Computed values

| Formula | System | Method | Remark | Bond dissociation energy D_0 [eV] |
|---|---|---|---|---|
| the gas-phase dissociation BeMe2 → BeMe + CH3 | - | ωB97M-V//ωB97X-D3(BJ) | not checked against measurements | 4.14 |
| BF2 + H channel of gas-phase BHF2 dissociation | - | B2GP-PLYP-D3(BJ)//ωB97X-D3(BJ) | not checked against measurements | 4.55 |
| SiH3 + O channel of gas-phase SiH3O dissociation | parent molecule: siloxy radical | r2SCAN-D4//ωB97X-D3(BJ) | not checked against measurements | 4.61 |
| gas-phase dissociation GaH2Me → GaH2 + CH3 | - | r2SCAN-D4//ωB97X-D3(BJ) | not checked against measurements | 2.98 |